Calculated properties

| formula | symmetry | case | theory | remark | result |
|---|---|---|---|---|---|
| CaTiP2O8 | No. 12 | mobile electrons | HSE06 + spin-orbit coupling | - | S (900 K, doping 1e+18 cm⁻³) -801 μV/K; S (900 K, doping 1e+19 cm⁻³) -602 μV/K; S (900 K, doping 1e+20 cm⁻³) -404 μV/K; S (900 K, doping 1e+21 cm⁻³) -202 μV/K |
| half-Heusler PdScSb | - | - | r2SCAN + spin-orbit coupling | The undoped crystal's own electrons and holes change the coefficient by 10 μV/K or more up to 10¹⁸ per cm³ at 300 K, up to 10¹⁹ at 600 K and up to 10²⁰ at 900 K, and the second set's often at heavier doping and lower temperature too. Those values hang on the gap, and on giving electrons and holes the same relaxation time. HSE06 gives these bands a gap of 0.40 eV | σ/τ (undoped, 300 K) 0.021 ×10¹⁸ per Ω m s; σ/τ (undoped, 600 K) 0.79 ×10¹⁸ per Ω m s; σ/τ (undoped, 900 K) 3.3 ×10¹⁸ per Ω m s |